We ran HISS on NbCo [Pmma] and found that its DOS near EF (about ±0.2 eV) is 0.623 states/eV per atom and its average electron speed at the Fermi level is 3.929 10⁵ m/s.
When Co3Pd2Si5 [P4/mmm] is calculated with r2SCAN meta-GGA, the DOS near EF (about ±0.2 eV) is 0.698 states/eV per atom, the shear modulus (VRH average) is 29.44 GPa, the polycrystalline Young's modulus (Hill) is 84.25 GPa, the second-order elastic constant C11 is 244.6 GPa, the second-order elastic constant C12 is 186.8 GPa and the second-order elastic constant C13 is 178.5 GPa.
When LuNiAl₂ [Cmcm] (keeping the LuNiIn₂ lattice) is calculated with DFT (PBEsol) (remark: doubtful: the average over energy may be far from the value at the Fermi level itself, and can even change the other way), the DOS near EF (about ±0.2 eV) is 0.480 states/eV per atom.
When ScFeC₂ [Amm2] is calculated with HSE06 hybrid DFT, the DOS near EF (about ±0.2 eV) is 0.263 states/eV per atom, the spin polarisation near the Fermi level is -46.19 % and the maximum local spin moment is 2.033 μ_B.
When PdPt₂PTe [P2₁/m] is calculated with SCAN, the DOS near EF (about ±0.2 eV) is 0.410 states/eV per atom.
We ran v2-sregTM on Zn3CuS4 [P-43m] (+3% uniaxial strain along [111]) and found that its DOS near EF (about ±0.2 eV) is 0.632 states/eV per atom.
When Sn5C4O [Immm] (-1.5% biaxial strain in the (001) plane) is calculated with HSE06 hybrid DFT, the DOS near EF (about ±0.2 eV) is 0.115 states/eV per atom, the ΔE vs. the undeformed cell is 6.517 meV atom⁻¹ and the half-trace of the in-plane stress tensor (compression negative) is -5.238 GPa.
We ran r2SCAN+SOC on Y₃Hg₄Al₂ [C2/m] (keeping the Y₃Zn₄Al₂ lattice) and found that its DOS near EF (about ±0.2 eV) is 0.432 states/eV per atom.
We ran r2SCAN meta-GGA on PtMo₂Se₂Te₄ [P6̄m2] ((0001) plane strained biaxially by -1%) and found that its DOS near EF (about ±0.2 eV) is 0.358 states/eV per atom.
When Ta3Zr3VBi2 [P-62m] is calculated with HSE06 hybrid DFT, the DOS near EF (about ±0.2 eV) is 0.589 states/eV per atom.
When Ti₂TaMoNi₂ [P4mm] is calculated with BLYP, the DOS near EF (about ±0.2 eV) is 1.018 states/eV per atom.
We ran DFT (PBEsol) on YNiAl2 [Cmcm] and found that its DOS near EF (about ±0.2 eV) is 0.471 states/eV per atom.
When Sc₄CoPd₂Zn [R3̄m] is calculated with HISS+SOC (remark: doubtful: the cells may be in different spin or electronic states, so their differences needn't come from the stated change), the DOS near EF (about ±0.2 eV) is 0.514 states/eV per atom.
We ran r2SCAN meta-GGA on Co₇Pd [P6̄m2] ((101̄0) plane strained biaxially by -0.5%) and found that its DOS near EF (about ±0.2 eV) is 0.759 states/eV per atom, its spin polarisation near the Fermi level is -67.66 % and its maximum local spin moment is 1.881 μ_B.
When RuCuAl₄ [P4/mmm] ((001) plane strained biaxially by +1.5%) is calculated with r2SCAN meta-GGA, the DOS near EF (about ±0.2 eV) is 0.424 states/eV per atom and the half-trace of the in-plane stress tensor (compression negative) is 2.476 GPa.
When Co₄Zn₃Sn [I4/mmm] (keeping the Rh₄Zn₃Sn lattice) is calculated with r2SCAN+rVV10, the DOS near EF (about ±0.2 eV) is 0.605 states/eV per atom.
We ran DFT (PBEsol) on Ta₂In [I4/mmm] and found that its DOS near EF (about ±0.2 eV) is 0.715 states/eV per atom, its average electron speed at the Fermi level is 3.942 10⁵ m/s, its shear modulus (VRH average) is 73.72 GPa, its polycrystalline Young's modulus (Hill) is 191.3 GPa, its second-order elastic constant C11 is 220.3 GPa and its second-order elastic constant C12 is 171.7 GPa.
We ran SOGGA on Sc₃CuO [Cmcm] (under an applied pressure of 4.5 GPa) and found that its DOS near EF (about ±0.2 eV) is 0.857 states/eV per atom.
When RhCu3Al3 [R3m] is calculated with AM05, the DOS near EF (about ±0.2 eV) is 0.401 states/eV per atom.
We ran r2SCAN+SOC on V2MoGe2 [P4/mbm] (+2% biaxial strain in the (110) plane, other dimensions held) and found that its DOS near EF (about ±0.2 eV) is 0.838 states/eV per atom.
We ran DFT (PBEsol) on TaZnTl₂ [P4/mmm] and found that its DOS near EF (about ±0.2 eV) is 0.638 states/eV per atom and its average electron speed at the Fermi level is 4.908 10⁵ m/s.
We ran MS2 on rock-salt InP ((001) plane strained biaxially by -0.5%) and found that its DOS near EF (about ±0.2 eV) is 0.504 states/eV per atom and its average electron speed at the Fermi level is 7.016 10⁵ m/s.
We ran DFT-LDA on CrRh4 [I4/m] and found that its DOS near EF (about ±0.2 eV) is 1.146 states/eV per atom, its spin polarisation near the Fermi level is 15.62 % and its maximum local spin moment is 1.735 μ_B.
When Hf₂CoMg [F4̄3m] is calculated with PBEsol+SOC, the DOS near EF (about ±0.2 eV) is 1.082 states/eV per atom, the maximum local spin moment is 0.496 μ_B and the magnitude of the largest atomic orbital magnetic moment is 0.044 μ_B.
When B2 VRu [Pm3̄m] (under an applied pressure of 12 GPa) is calculated with HISS, the DOS near EF (about ±0.2 eV) is 1.075 states/eV per atom and the average electron speed at the Fermi level is 4.459 10⁵ m/s.
When Zr4HfSiN2 [P-6m2] is calculated with mBEEF, the DOS near EF (about ±0.2 eV) is 0.573 states/eV per atom.
We ran HSE06 hybrid DFT on TiMnIrPt [Pmmm] and found that its DOS near EF (about ±0.2 eV) is 0.268 states/eV per atom, its spin polarisation near the Fermi level is -64.06 % and its maximum local spin moment is 4.038 μ_B.
When TiCr₂ [Fd3̄m] (under uniaxial strain of -1.2% in the [111] direction) is calculated with r2SCAN meta-GGA (remark: doubtful: the k-mesh, or the interpolation on it, may be too coarse), the DOS near EF (about ±0.2 eV) is 0.496 states/eV per atom.
We ran LAK on PdAu₂Zn₅ [I4/mmm] and found that its DOS near EF (about ±0.2 eV) is 0.205 states/eV per atom.
When Zr₃TiC₂Sn₂ [P3m1] (uniaxial ε_[112̄0] = +3.6%, ε⊥ = 0) is calculated with r2SCAN+SOC, the DOS near EF (about ±0.2 eV) is 0.418 states/eV per atom.
We ran HSE06 hybrid DFT on ZrTiPd₂ [P4/mmm] ((001) plane strained biaxially by -0.5%) and found that its DOS near EF (about ±0.2 eV) is 0.607 states/eV per atom and its average electron speed at the Fermi level is 5.181 10⁵ m/s.
We ran HSEsol on BaSrPt₂Zn₃ [Cm] and found that its DOS near EF (about ±0.2 eV) is 0.361 states/eV per atom.